crystal & symmetry & case & functional & remark & result \\
\hline
rhombohedral ScAlN$_{2}$ & R$\bar{3}$m, no. 166 & +2.4% equibiaxial strain in (10$\bar{1}$0) & PBE & doubtful & average electron effective mass 0.40 m_0 \\
orthorhombic HfSnO$_{4}$ & Cmmm, no. 65 & +3% equibiaxial strain in (001) & PBE & without LO-TO splitting & highest Γ-point phonon frequency 688 cm^-1 \\